Computed values

When Sn2Ge7Si3 [P3m1, trigonal] ([1-100]–[11-20] shear strain: +3%) is calculated with GFN1-xTB (tight binding), the energy relative to the unstrained cell is 1.327 meV/atom and the shear stress is 0.690 GPa.

We ran PET-OMat-S (machine-learned potential) on antiperovskite InSc3N (under uniaxial strain of -1.2% in the [110] direction) and found that its energy relative to the unstrained cell is 1.637 meV/atom and its uniaxial stress, positive in tension is -2.483 GPa.

We ran DFT-PBEsol on alpha-trigermanium tetranitride (+2.4% uniaxial deformation along [11-20], cell otherwise fixed) (remark: doubtful: two programs disagree under PBEsol) and found that its energy relative to the unstrained cell is 6.578 meV/atom.

We ran PET-OMAD-S+D3(BJ) (machine-learned potential) on LiNbO3-type zinc metatitanate (under uniaxial strain of -1.5% in the [0001] direction) and found that its energy relative to the unstrained cell is 1.379 meV/atom and its uniaxial stress, positive in tension is -2.914 GPa.